Crystal & Case & Functional & Remark & Result \\
\hline
clean (100)-oriented TiN surface & reaction MoCl5 → MoCl4* + Cl* at a full inhibitor layer of 1,3-diisopropylimidazol-2-ylidene (bound by IiPr → C9H15N2* + ½ H2; 1.7 per nm²), supercell area 1.78 nm², p$_{gas}$ = 10 Pa & transition-state theory on rev-vdW-DF2//r2SCAN+rVV10 & not checked against measurements; its electronic state is in doubt; no saddle was found; the product can fall back, so it assumes a further step that takes 1 s; the products lie above the transition state; with estimated vibrations & log10 of the net rate per site in s⁻¹, ignoring competing reactions (250 °C) -7.1; log10 of the net rate per site in s⁻¹, ignoring competing reactions (400 °C) -5.5; log10 of the net rate per site in s⁻¹, ignoring competing reactions (550 °C) -4.5 \\
OH-terminated amorphous SiO$_2$ (4.1 OH nm⁻²) & tricarbonyl(trimethylenemethane)ruthenium adsorbed on a full inhibitor layer of phenol (bound by phenol + OH* → C6H5O* + H2O; 4.1 per nm²), supercell area 1.45 nm², p$_{gas}$ = 10 Pa & transition-state theory on r2SCAN+rVV10 & not checked against measurements; one patch of a glass that a learned potential made; the slab has a lower form; with estimated vibrations & log10 of the equilibrium fractional coverage by the intact molecule, ignoring reactions (250 °C) -9.2 \\
bare W(110) slab & reaction Hf(NMe2)4 → Hf(NMe2)3* + NMe2* (Hf(NMe2)4 = tetrakis(dimethylamido)hafnium) at a full inhibitor layer of 1-hexene (bound by BuCHCH2 → C6H11* + ½ H2; 3.4 per nm²), less one molecule per cell,, simulation cell cross-section 1.48 nm² & rev-vdW-DF2//r2SCAN+rVV10 & not checked against measurements & transition-state energy (relative to the separated reactants) 1.13 eV; activation barrier (from the adsorbed state) 1.92 eV; shift of the transition-state energy by the inhibitor (inhibited less uninhibited surface, each at its best site) 4.13 eV; reaction energy (from the separated reactants to the adsorbed products) 0.92 eV \\
bare Ru(0001) & reaction [C4H10O3Si]H* + RuO4 → [C4H10O3Si]ORuO2(OH)* at a full inhibitor layer of butyltrihydroxysilane (bound by Si(nBu)(OH)3 → SiC4H11O3* + ½ H2; 5.1 per nm²), 1.57 nm² cell, gas at 10 Pa & transition-state theory on r2SCAN+rVV10 & not checked against measurements; the adsorbed precursor is ionized, so this holds only at about one per cell; with estimated vibrations & log10 of the net rate per site in s⁻¹, ignoring competing reactions (150 °C) -6.7; log10 of the net rate per site in s⁻¹, ignoring competing reactions (250 °C) -5.4; log10 of the net rate per site in s⁻¹, ignoring competing reactions (350 °C) -4.6 \\
bare a-HfO$_2$ & reaction [C6H5N]H* + HfCl4 → [C6H5N]HfCl3* + HCl at a full inhibitor layer of aniline (bound by aniline → C6H6N* + H*; 1.7 per nm²), less one molecule per cell,, simulation cell cross-section 1.19 nm² & rev-vdW-DF2//r2SCAN+rVV10 & not checked against measurements; one patch of a glass that a learned potential made; the reference layer relaxed to a lower form & reaction energy (from the separated reactants to the separated products) -0.95 eV \\
bare Cu(111) slab & reaction Ru(dmpd)2 → Ru(dmpd)* + dmpd* (Ru(dmpd)2 = bis(2,4-dimethylpentadienyl)ruthenium) at a full inhibitor layer of aniline (bound by aniline → C6H6N* + ½ H2; 5.4 per nm²), less one molecule per cell,, simulation cell cross-section 1.48 nm² & r2SCAN+rVV10 & not checked against measurements; a surface atom is drawn up, over an unknown barrier; from a constrained structure, not a true saddle; the inhibitors move aside, over an unknown barrier & transition-state energy (relative to the separated reactants) 3.06 eV; activation barrier (from the adsorbed state) 3.64 eV; shift of the transition-state energy by the inhibitor (inhibited less uninhibited surface, each at its best site) 2.76 eV \\